Computed values

Q: What does r2SCAN+rVV10 + transition-state theory with a kT/h prefactor give for a near-interface Si dangling bond backed by three Si, SiO$_{2}$ on Si(001), model 3 (0.8 Å into the Si from interface 2, total charge 0, reaction: Si• + NH3 → Si-NH2 + H) (remark: one path at one site in one model; the bonds that change differ from those named; the released atom ends up bonded, not free; the products have a lower arrangement; not checked against measurements)?
A: The log10 of the zero-point-corrected reverse rate per second (at 125 °C) is 4.6 and the log10 of the zero-point-corrected reverse rate per second (at 400 °C) is 8.2.

Q: What does rev-vdW-DF2 give for the reaction Ir(CH2CHCH2)3* + H* → Ir(CH2CHCH2)2* + CH3CHCH2* on Ir(100) (remark: this method missed its lab check; only an estimate, as no saddle converged)?
A: The activation barrier from the separately adsorbed reactants is 0.38 eV.

Q: What does HSE06 give for a Si atom (bonded to 4 O at 1.58 to 1.69 Å; 2.6 Å from the defect's centre; 0.9 Å into the amorphous SiO2 from the interface) at an O vacancy (charge +2; 0.4 Å into the orthorhombic Hf0.5Zr0.5O2 from the interface) in a stack of orthorhombic Hf0.5Zr0.5O2(100) on amorphous SiO2 (remark: one small model of the interface; the alloy is an ordered stand-in)?
A: The intrinsic-atomic-orbital (IAO) charge of Si (ground state) is 1.76 e.

Task: estimate the r²SCAN result for a P dopant on an O site (PO) in B4 zinc monoxide (net spin 1 μB at charge 0 and 0 μB at charge -1) (remark: such values missed their lab check).
Answer: emission width at 0 K (hole capture at charge -1) 0.33 eV

Task: estimate the r2SCAN+rVV10 result for the etch step PF3(g) → F (on 2 Mg) + PF2 (on 2 Mg and 1 O), with the surface's Mg-O parted (PF3 breaking its P-F bond) on bare MgO(100) (1.41 nm² cell) (remark: not checked against measurements; the product is barely a minimum).
Answer: reaction energy (from the separated reactants to the product) -0.31 eV

Task: estimate the TASK result for interstitial oxygen near the interface between amorphous ZrO$_{2}$ and the underlying amorphous SiO$_{2}$ (0.4 Å into the amorphous ZrO2 from interface 1, bonded to 1 O + 1 Zr at charge +2, bonded to 1 Si + 1 Zr at charge -2) (remark: one site in one model; the glass itself may hold the carrier; includes a wider rearrangement of the stack; not converged with the cell's size; the same calculation in HSE06 missed its lab check).
Answer: transition level above valence band of amorphous ZrO2 (+1/0) 0.90 eV and transition level above valence band of amorphous ZrO2 (0/-2) 0.67 eV

Task: estimate the r2SCAN+rVV10 on rescaled r2SCAN geometries result for interstitial Ar in TiC [Fm-3m] (another low site, Ar takes a site of C and pushes that atom out, Ar next to 6 Ti and 12 C, host C displaced off the lattice sites, 0.04 Å from the nearest ideal C site) (remark: not checked against measurements; the lowest interstitial has a host atom off its site, which may take a high barrier to reach).
Answer: relative energy (above r2SCAN's most stable site, which has Ar next to 6 Ti and 4 C, host C displaced off the lattice sites; without zero-point energy) 0.09 eV

Q: What does r2SCAN+rVV10 with HSE06 band edges give for Br on Se's site in orthorhombic Sb2Se3 [Pnma] (on the 4c site with 3 Sb neighbours at a mean 2.76 Å, in the growth that favours it most, with chemical potentials relative to the elements of -1.08 eV for Br and -0.48 eV for Se) (remark: a lower state may be missing; not checked against measurements)?
A: The formation energy with Fermi level at valence band top (charge +1) is -0.49 eV, the formation energy with Fermi level at valence band top (charge -1) is 1.89 eV and the formation energy with Fermi level in mid gap is 0.21 eV.

Task: estimate the r²SCAN result for a Sb dopant on a Si site next to a B dopant on a Si site (SbSi–BSi) in zinc blende SiGe (an ordered alloy, charge 0, Cs symmetry, local vibrational mode: the 3rd highest of 3).
Answer: share of the mode's kinetic energy (on the defect's B) 0.92, share of the mode's kinetic energy (on a Ge 2.15 Å from the defect's B) 0.04 and angle of the motion from a ⟨111⟩ direction (for the defect's B) 17 degrees

Task: estimate the r²SCAN result for an O atom (bonded to 2 Ga; 3.97 Å from the defect) at an O vacancy with two H 4.2 and 7.2 Å away (charge +2; as one H on metal and a hydroxyl; the missing O was bonded to 3 Ga; the metals nearest to the vacant site are Ga at 1.9 Å, Ga at 2.2 Å, Ga at 2.3 Å, Ga at 3.0 Å and Ga at 3.0 Å) in amorphous In-Ga oxide (In:Ga = 1:5) (remark: not checked against measurements; a learned potential made the glass; without the cell's charged background, about 0.2 eV higher per unit of positive charge; with the core hole its sign may differ).
Answer: initial-state O 1s binding-energy shift (relative to its element's mean in the defect-free film) -1.04 eV and initial-state O 1s binding-energy shift (relative to the same atom without the defect) -0.05 eV

Task: estimate the CCSD(T)//PBE0-D3(BJ) result for the gas-phase reaction Ba(OAc)2 → Ba(OAc) + OAc (remark: not checked against measurements; the program warned about an electronic state).
Answer: bond dissociation enthalpy at 298 K 521.1 kJ/mol

Q: What does ωB97X-D3(BJ) give for the transition state of the gas-phase protolysis WO2Cl2 + CH3C(O)OH → WO2(CH3C(O)O)Cl + HCl (singlet path)?
A: The magnitude of the imaginary frequency is 58 cm-1 and the total Hirshfeld charge on the first reactant's atoms is 0.02 e.

Task: estimate the PBEsol on rescaled r2SCAN geometries result for B bound to the O vacancy in ruthenia [P4$_{2}$/mnm] (B next to 4 O, including the vacancy's formation, B taken from B2H6 with release of H2, removed O referred to the pure element) (remark: not checked against measurements; run without spin, though r2SCAN would give the crystal moments).
Answer: solution energy (without zero-point energy) 2.27 eV and solution energy (with zero-point energy from r2SCAN) 1.98 eV

Q: What does r²SCAN give for an O atom (bonded to 4 In; 3.98 Å from the defect) at an O vacancy holding one H (charge +1; as H on metal; the missing O was bonded to 4 In; nearest metals In at 2.3 Å, In at 2.4 Å, In at 2.5 Å, In at 2.5 Å and In at 3.0 Å) in amorphous In2O3 (remark: such values missed their lab check; a learned potential made the glass)?
A: The quadrupole coupling C_Q of ¹⁷O is 1.93 MHz and the field-gradient asymmetry η is 0.51.

Q: What does r²SCAN give for a Ga atom (bonded to 4 O; 2.99 Å from the defect) at an O vacancy (charge +2; the missing O was bonded to 3 Zn; nearest metals Zn at 1.8 Å, Zn at 1.9 Å, Ga at 3.0 Å, Ga at 3.1 Å and Ga at 3.2 Å) in amorphous Ga-Zn-O with Ga:Zn = 1:2 (remark: such values missed their lab check; a learned potential made the glass; includes a lasting rearrangement of the glass)?
A: The quadrupole coupling C_Q of ⁷¹Ga is 26.2 MHz and the field-gradient asymmetry η is 0.46.

Q: What does transition-state theory on r2SCAN+rVV10 with PBEsol's prefactor give for an isolated Mn adatom at the B-type step (triangular microfacet) on Pt(111) (remark: this method missed its lab check on barriers; the slab's magnetism may be an artefact; the prefactor is assumed, and may be tenfold off)?
A: The rate per path of descending the step by exchange (25 °C) is 130 s⁻¹, the rate per path of descending the step by exchange (100 °C) is 16000 s⁻¹, the rate per path of descending the step by exchange (250 °C) is 3.5e+06 s⁻¹ and the rate per path of descending the step by exchange (400 °C) is 7.2e+07 s⁻¹.

Q: What does PBE0-D3(BJ)//ωB97X-D3(BJ) give for gaseous MoCl4(NMe2) (name: tetrachloro(dimethylamido)molybdenum) (remark: not checked against measurements; the ion is at best metastable)?
A: The adiabatic ionization energy is 8.26 eV.

Q: What does CCSD(T) with a fixed core hole on r2SCAN+rVV10 geometries give for an O atom (bonded to H and O; one of 2 alike) of gaseous hydrogen peroxide (H2O2) (isolated molecule)?
A: The core-level O 1s binding-energy shift (relative to O bonded to 2 H in gaseous H2O) is 1.02 eV.

Q: What does collision-limit rate theory on r2SCAN-D4//ωB97X-D3(BJ) give for the gas-phase reaction Mo(NH$_{2}$)$_{3}$Cl + NH$_{3}$ → Mo(NH$_{2}$)$_{4}$ + HCl (remark: the same calculation in ωB97M-V missed its lab check on rates; no saddle was found, and the real rate may be far lower; needs a change of spin, so may be far slower)?
A: The log10 of an upper bound on the rate constant in cm³ molecule⁻¹ s⁻¹ (100 °C, singlet path, high-pressure limit) is -25.9, the log10 of an upper bound on the rate constant in cm³ molecule⁻¹ s⁻¹ (200 °C, singlet path, high-pressure limit) is -22.7, the log10 of an upper bound on the rate constant in cm³ molecule⁻¹ s⁻¹ (300 °C, singlet path, high-pressure limit) is -20.7 and the log10 of an upper bound on the rate constant in cm³ molecule⁻¹ s⁻¹ (400 °C, singlet path, high-pressure limit) is -19.2.

Task: estimate the RPBE//rev-vdW-DF2 result for the reaction MoH2Cp2(g) + 1/3 NH3(g) → Mo(s) + 1/4 CH2CHCCH(g) + 3 CH3CCH(g) + 1/6 N2(g) (remark: this method missed its lab check, putting depositions too far uphill).
Answer: electronic reaction energy 3.83 eV, reaction free energy with each gas at 1 bar (200 °C) 1.66 eV, reaction free energy with each gas at 1 bar (300 °C) 1.22 eV and reaction free energy with each gas at 1 bar (400 °C) 0.79 eV

Task: estimate the GGA-PBEsol result for the band of the antisymmetric N-H stretch of weakly hydrogen-bonded NH2 bonded to Si (6 modes per cell) at the reacting site before the step N-H* + HfBr4 → N-HfBr3* + HBr on β-Si$_{3}$N$_{4}$(0001) (NH$_{2}$: 6.0 nm⁻², NH: 6.0 nm⁻²) (1.5 nm² cell) (remark: not checked against measurements).
Answer: infrared intensity (per cell, field normal to the surface) 46 km/mol

Q: What does rev-vdW-DF2 give for an ordered monolayer of the sulfonic acid C12H26O3S (R-SO3H → RSO3* + H*, R = dodecyl, H* on a surface anion) on uncovered (110) surface of TiO$_{2}$ with the rutile structure (3.49 molecules per nm², 2 per cell) (remark: this kind of calculation missed its lab check; sensitive to the slab's thickness)?
A: The monolayer thickness (from the uncoated surface's top atom to the molecules', not counting H) is 11.4 Å.

Task: estimate the HSE06 result for a N-vacancy complex (VGe–NGe) in diamond-cubic germanium (at the measured lattice, charge 0, spin 1/2, about Cs symmetry, nucleus: Ge with 3 Ge at 2.47 to 2.55 Å, 3.53 Å from the atom with the most spin, mean of 2 alike) (remark: probably depends on the cell's size; sensitive to the k-mesh; the isotropic part lacks core polarization).
Answer: isotropic ⁷³Ge hyperfine coupling a -33.7 MHz and axial ⁷³Ge hyperfine coupling b (A∥ = a + 2b) -1.76 MHz

Q: What does rev-vdW-DF2 give for a SiH$_{2}$I$_{2}$ surface species on the silicon termination of C54-TiSi$_{2}$(111) with CH$_{3}$CH(CH$_{3}$)O preadsorbed at an areal density of 4.4 nm⁻² (1.36 nm² cell) (remark: this method missed its lab check on clean surfaces; the surface itself rearranges; the layer rearranges into a lower form than its reference; an adsorbed state may be short-lived; the search may have missed a lower arrangement of the layer)?
A: The adsorption energy (negative if bound) is -0.34 eV.

Task: estimate the transition-state theory on r2SCAN+rVV10 result for the reaction O-H* + Zr(MeCp)2Me(OMe) → O-Zr(MeCp)2(OMe)* + CH4 (first ligand exchange) on α-Al$_{2}$O$_{3}$(0001) hydroxylated to 15.3 bridging OH/nm² (1.37 nm² cell) (remark: this method missed its lab check on barriers; a higher saddle may lie on the way; a lower path may exist; crowded by its periodic images).
Answer: log10 of the rate constant of crossing the barrier in s⁻¹ (from the adsorbed state, 100 °C) -7.8, log10 of the rate constant of crossing the barrier in s⁻¹ (from the adsorbed state, 200 °C) -3.5, log10 of the rate constant of crossing the barrier in s⁻¹ (from the adsorbed state, 300 °C) -0.6 and log10 of the rate constant of crossing the barrier in s⁻¹ (from the adsorbed state, 400 °C) 1.4

Task: estimate the LDA on r2SCAN+rVV10 geometries result for a short-circuited Ir(110)/ZrO$_{2}$(001)/Ir(110) capacitor with a monoclinic (P21/c) film (8 cation planes thick, clamped to the polar phase's lattice, twofold axis a along the polar phase's long axis, fcc Ir strained to fit the film, abrupt single-domain model) (remark: the same calculation in HSE06 missed its lab check).
Answer: electron barrier (mean of both interfaces) 1.12 eV and hole barrier (mean of both interfaces) 2.48 eV

Q: What does LAK on r2SCAN geometries give for an O atom (bonded to 1 In, 1 Ga and 2 Zn; 1.61 Å from the defect) at interstitial H (charge +1; as a hydroxyl; nearest metals Zn at 2.3 Å, Zn at 2.4 Å, Ga at 2.4 Å, Ga at 2.5 Å and In at 3.0 Å) in amorphous In-Ga-Zn oxide (In:Ga:Zn = 2:3:1) (remark: such values missed their lab check; a learned potential made the glass)?
A: The quadrupole coupling C_Q of ¹⁷O is 2.31 MHz.

Q: What does rev-vdW-DF2//r2SCAN+rVV10 give for the etch step HF(g) → F (on 1 Ru) + H (on 3 Ru) (HF breaking its H-F bond) on adsorbate-free Ru(10$\bar{1}$0) (0.92 nm² cell) (remark: not checked against measurements; its electronic state is in doubt; r2SCAN+rVV10's magnetism here may be an artefact)?
A: The activation barrier (from the adsorbed state) is 0.26 eV, the transition-state energy (relative to the separated reactants) is -0.09 eV and the reverse barrier is 0.90 eV.

Q: What does DD-r2SCAN give for a Mn dopant on an In site (MnIn) in zinc blende indium monophosphide [F$\bar{4}$3m] (in its lowest form at each charge)?
A: The relaxation volume (charge -1, Fermi level at the valence band top) is -6.5 Å³, the relaxation volume (charge -1, Fermi level at the conduction band bottom) is -20.5 Å³, the slope of the formation energy with tensile biaxial strain in the (001) plane (charge -1, Fermi level at the valence band top) is 26 meV/% and the slope of the formation energy with tensile strain under uniaxial stress along [110] (charge -1, Fermi level at the valence band top) is 13 meV/%.

Q: What does G0W0@ωB97X-D3(BJ)//ωB97X-D3(BJ) give for gaseous ZnCl(NEtMe) (name: chloro(ethylmethylamido)zinc) (remark: not checked against measurements)?
A: The binding energy of occupied level 2 (counted from the highest, with levels of like energy grouped) is 11.5 eV, the binding energy of occupied level 3 (counted from the highest, with levels of like energy grouped) is 11.6 eV, the binding energy of occupied level 4 (counted from the highest, with levels of like energy grouped) is 12.8 eV, the binding energy of occupied level 5 (counted from the highest, with levels of like energy grouped) is 12.9 eV, the binding energy of occupied level 6 (counted from the highest, with levels of like energy grouped) is 12.9 eV and the binding energy of occupied level 7 (counted from the highest, with levels of like energy grouped) is 13.7 eV.

Q: What does PBEsol on HSE06 geometries give for a vacancy on the Ga sublattice next to a Mn dopant on a Ga site (VGa–MnGa) in wurtzite gallium mononitride [P6$_{3}$mc] (charge -3, spin 2, about Cs symmetry, nucleus: Ga with 4 N at 1.92 to 1.96 Å, 3.19 Å from the atom with the most spin, mean of 2 alike) (remark: may be spin-contaminated; the isotropic part lacks core polarization)?
A: The isotropic ⁶⁹Ga hyperfine coupling a is 12.3 MHz and the axial ⁶⁹Ga hyperfine coupling b (A∥ = a + 2b) is 0.72 MHz.

Task: estimate the HISS result for a Fe interstitial next to substitutional Ga (Fe$_{\mathrm{i}}$–Ga$_{\mathrm{Si}}$) in diamond cubic elemental silicon [Fd$\bar{3}$m] (net spin 4 μB at charge +1 and 3 μB at charge 0) (remark: the carrier changes its orbital on the way; from an extrapolated curve; such barriers missed their lab check, and real ones can be far lower).
Answer: classical capture barrier from the configuration-coordinate curves (electron capture at charge +1) 2.19 eV and classical capture barrier from the configuration-coordinate curves (hole capture at charge 0) 0.25 eV